First-principles data

At the PBEsol+U level, a freestanding sheet of PuBr$_{3}$ (plutonium tribromide) shows a VBM depth below vacuum of 6.4 eV.